| Compound | System | Functional | Remark | Gibbs free energy change from the separated reactants to the product complex at 25 °C [kJ mol⁻¹] |
|---|---|---|---|---|
| Si-Si bond cleavage in SiH(SiH3)2-SiH3 (a cluster model of silicon) by OH⁻ in aqueous solution | no extra explicit H2O, [etchant] = 1 M, associative mechanism | r²SCAN-D4/SMD//B3LYP-D4 | this method missed its lab check; with so few waters the separated reactants lie too high, so the etchant seems too reactive | -80.5 |
| aqueous cleavage of the Si-As bond of SiH2(OH)-AsH2 (a cluster model of arsenic-doped silicon) by water (helped by NH3) | plus 3 explicit H2O, etchant conc. 1 M, proceeding associatively | ωB97M-V/SMD//B3LYP-D4 | this method missed its lab check | -43.7 |
| aqueous-phase, H3PO4-facilitated hydrolysis of the B-N linkage in the B(NH2)(OH)-NHB(NH2)2 cluster model of boron nitride | plus 3 explicit H2O, etchant conc. 1 M, proceeding associatively | r²SCAN-D4/SMD//B3LYP-D4 | this method missed its lab check | -65.0 |
| NH2O⁻-induced rupture of the Si–C bond of Si(OH)2F-CH2SiH3 (a molecular model of SiC or SiCO) in aqueous media | plus 3 explicit H2O, etchant conc. 1 M, proceeding associatively | ωB97M-V/C-PCM//B3LYP-D4 | this method missed its lab check | -108.3 |